Q: What does transition-state theory on rev-vdW-DF2//r2SCAN+rVV10 give for the reaction O-H* + SiH3Cl → O-SiH3* + HCl (first ligand exchange) on (101)-oriented alpha-cristobalite SiO₂ with a silanol number of 4.9 OH/nm2 (all single silanols) (slab area 1.63 nm² per cell) (remark: r2SCAN+rVV10 missed its lab check on barriers)?
A: The log10 of the rate constant of crossing the barrier in s⁻¹ (from the adsorbed state, 300 °C) is 4.6 and the log10 of the rate constant of crossing the barrier in s⁻¹ (from the adsorbed state, 400 °C) is 5.6.